With r2SCAN+rVV10 with HSE06 band edges, we obtain for Fm-3m Pt(110) on R-3m B6As(01-12) (remark: this method failed a lab check: a barrier's change between two metals on one substrate) a φBn of 1.91 eV and a φBp of 1.48 eV.

Calculations on cubic CdS(111)A on top of orthorhombic Ag₂BaSnS₄(100) with r2SCAN+rVV10 yield an ideal work of separation (W_sep) of 0.521 J m-2, a shortest interatomic distance across the interface of 2.10 Å and an interface dipole of -0.0739 eV.

Calculations on ML MoSSe (Se side down) in contact with Pd(111) with r2SCAN+rVV10 with HSE06 band edges (remark: this method failed a lab check: a barrier's change between two contacts, against spectra) yield a φBn of 1.14 eV and a φBp of 0.806 eV.

With a dielectric-dependent hybrid+SOC, we obtain for a β-Ga₂O₃/β-Al₀.₅In₀.₅GaO₃ heterostructure (substrate: β-Al₀.₅In₀.₅GaO₃(010)) (remark: this method failed a lab check: barrier for holes) a VBO (β-Ga₂O₃ − β-Al₀.₅In₀.₅GaO₃) of -0.131 eV.